{"formula": "Al5P2As2Sb", "sg": "C2", "case": "on the lattice of Ga5P2As2Sb", "xc": "M11", "computed E_g^dir [eV]": 6.227}
{"formula": "CuGaSiTe4", "sg": "I-4", "xc": "DFT-HSE06", "crystallographic density D_x [g cm⁻³]": 5.357, "average nearest-neighbour interatomic distance [angstrom]": 2.553, "unit-cell parameter a [angstrom]": 6.084, "unit-cell edge length c [angstrom]": 11.25, "average Ga-site bond length (4 nearest neighbors) [angstrom]": 2.642, "measured": "CuGaSiTe4 (tetragonal): density = 5.32 g/cm³ (experimental density)"}
{"formula": "TiW3Co8", "sg": "P-4m2", "xc": "DFT-PBEsol", "magnetic moment per atom [μB per atom]": 0.2}
{"formula": "Zn2GaAl", "sg": "C2/m", "xc": "DFT-PBEsol", "E_f [eV atom⁻¹]": 0.0}